When a vacancy of Si next to interstitial Li in diamond cubic Si (Fd-3m) (charge +1, spin 1, about Cs symmetry, nucleus: Si with 4 Si at 2.35 to 2.36 Å, 3.65 Å from the atom with the most spin, mean of 2 alike) is calculated with PBEsol on HSE06 geometries, the spin density integrated over the atom's Voronoi cell is 0.030 electrons.
When the fluorine–vacancy complex (F_i–V_Si) in 4H-SiC (4H polytype, charge -2, spin 1/2, on the quasi-cubic site of Si, about Cs symmetry, nucleus: Si with 4 C at 1.82 to 1.90 Å, 1.82 Å from the atom with the most spin, mean of 2 alike) is calculated with PBEsol on HSE06 geometries, the spin density integrated over the atom's Voronoi cell is 0.007 electrons.
We ran r2SCAN on HSE06 geometries on the fluorine–fluorine complex (F_i–F_O) in baddeleyite-type HfO2 (charge -1, spin 1/2, on the O site with 3 Hf at a mean 2.08 Å, about C1 symmetry, nucleus: F with 3 Hf at 2.18 to 2.30 Å, 1 F at 2.23 Å and 1 O at 2.39 Å, part of the defect, 2.3 Å from the atom with the most spin) and found that its spin density integrated over the atom's Voronoi cell is 0.007 electrons.